Calculated properties

1. Co2LaAsN (100) (Cmcm, orthorhombic), film thickness 5.6 Å: r2SCAN density of states within about 0.2 eV of the Fermi level 0.536 states/eV per atom, spin polarisation near the Fermi level -8.35 %, largest spin moment on one atom 1.256 μB
2. MnB (Cmcm), (100) surface, 5.8 Å film: PBEsol density of states within about 0.2 eV of the Fermi level 0.685 states/eV per atom, spin polarisation near the Fermi level 0.27 %, largest spin moment on one atom 2.567 μB
3. CaNbB4, (11-20) film, about 8 Å thick, with Mg for the outermost Ca: optB88-vdW density of states within about 0.2 eV of the Fermi level 0.429 states/eV per atom
4. intermetallic Nb5Ga3 (101) (I4/mcm, tetragonal), film thickness 4.5 Å: HSE06 density of states within about 0.2 eV of the Fermi level 0.580 states/eV per atom
5. palladium indium antimonide (Pd3In2Sb), (110) slab, ~12 Å thick, indexed on the ordered crystal's axes: r2SCAN density of states within about 0.2 eV of the Fermi level 0.427 states/eV per atom
6. vanadium cobalt nickel silicide (VCoNi2Si5) (Imm2, orthorhombic), (100)-oriented surface, film thickness 3.8 Å: vdW-DF3-opt2 density of states within about 0.2 eV of the Fermi level 0.601 states/eV per atom
7. LaPd7As2 (I4/mmm): HISS density of states within about 0.2 eV of the Fermi level 0.330 states/eV per atom
8. Nb2C (P-3m1), (10-10) surface, 10.8 Å film: PBEsol density of states within about 0.2 eV of the Fermi level 0.702 states/eV per atom
9. cobalt nickel selenide (CoNi2Se4) (C2/m, monoclinic), (001)-oriented surface, film thickness 10.6 Å: HSE06 density of states within about 0.2 eV of the Fermi level 0.478 states/eV per atom
10. Ba2In (Pnma), (010) surface, 5.8 Å film: r2SCAN density of states within about 0.2 eV of the Fermi level 0.866 states/eV per atom
11. osmium boride (Os2B3) (P6_3/mmc, hexagonal), (10-10)-oriented surface, film thickness 5.1 Å: BEEF-vdW (remark: doubtful) density of states within about 0.2 eV of the Fermi level 0.477 states/eV per atom
12. intermetallic Au2AgIn (100) (I-4m2, tetragonal), film thickness 10.2 Å: PBEsol (remark: doubtful) density of states within about 0.2 eV of the Fermi level 0.291 states/eV per atom
13. intermetallic Hf4VGa3 (100) (I4/mcm, tetragonal), film thickness 10.4 Å: r2SCAN density of states within about 0.2 eV of the Fermi level 0.926 states/eV per atom
14. Y3CoTe (P21/m), (110) surface, 6.9 Å film: LDA density of states within about 0.2 eV of the Fermi level 1.105 states/eV per atom
15. intermetallic RuPt4Pd (110) (P4/mmm, tetragonal), film thickness 7.7 Å: r2SCAN density of states within about 0.2 eV of the Fermi level 1.376 states/eV per atom
16. cobalt thallium selenide (Co2TlSe2) (I4/mmm, tetragonal): PBEsol+SOC density of states within about 0.2 eV of the Fermi level 0.786 states/eV per atom, largest spin moment on one atom 0.697 μB, largest orbital moment on one atom, in size 0.028 μB [experiment: ordered moment = 0.46 μB (for Co, incommensurate helical structure, moments in ab-plane, neutron diffraction)]
17. Zr2PdAl (P4/mmm), (110) surface, 10.6 Å film: HSE06 density of states within about 0.2 eV of the Fermi level 0.486 states/eV per atom
18. Zr3Ru2NiGa3 (P-62m), (10-10) surface, 12.3 Å film: r2SCAN density of states within about 0.2 eV of the Fermi level 0.669 states/eV per atom
19. intermetallic YNiIn (10-10) (P-62m, hexagonal), film thickness 12.7 Å: r2SCAN+rVV10 density of states within about 0.2 eV of the Fermi level 0.810 states/eV per atom
20. intermetallic TaPt5, (110) slab, slab thickness ca. 14 Å, Miller indices {311} referred to the underlying cubic lattice: vdW-DF-C09 density of states within about 0.2 eV of the Fermi level 0.642 states/eV per atom
21. TaCo2Ga (Fm-3m), (110) surface, 6.2 Å film: HSE06 density of states within about 0.2 eV of the Fermi level 0.415 states/eV per atom, spin polarisation near the Fermi level 26.32 %
22. intermetallic Ga3Bi (10-10) (P6_3/mmc, hexagonal), film thickness 17.1 Å: OFR2 (remark: doubtful) density of states within about 0.2 eV of the Fermi level 0.361 states/eV per atom
23. intermetallic BaCaZn (010) (C2/m, monoclinic), film thickness 8.8 Å: r2SCAN density of states within about 0.2 eV of the Fermi level 1.029 states/eV per atom
24. gold silver antimonide (AuAgSb) (F-43m, cubic), (110)-oriented surface, film thickness 4.5 Å: r2SCAN+SOC density of states within about 0.2 eV of the Fermi level 0.505 states/eV per atom